formula & system & functional & remark & result \\
\hline
In$_2$O$_3$ in the amorphous state & reaction In-O + H2O → In-OH + H-O of one molecule with one In-O bond, at one 2.23 Å bond picked as typical, with the attacked In bonded to 6 O, and the leaving O to 4 In at angles of 101°, 103° and 114° to the bond, before the molecule comes & r²SCAN+rVV10 & a learned potential made the glass & net atomic charge on the attacked In (Bader) 1.95 e; Bader charge q(O) of the leaving atom -1.26 e \\
InGaZnO$_4$ in the amorphous state & reaction In-O + H2O → In-OH + H-O of one molecule with one In-O bond, at one 2.13 Å bond picked for a low transition state, with the attacked In bonded to 5 O, and the leaving O to 1 Ga and 2 In at angles of 94° and 120° to the bond, at the transition state & r²SCAN+rVV10 & a learned potential made the glass; the attacked bond doesn't fully break & net atomic charge on the attacked In (Bader) 1.93 e; Bader charge q(O) of the leaving atom -1.32 e; net Bader charge on the reacting molecule's O -1.32 e; partial charge (Bader) on the transferred H 0.63 e \\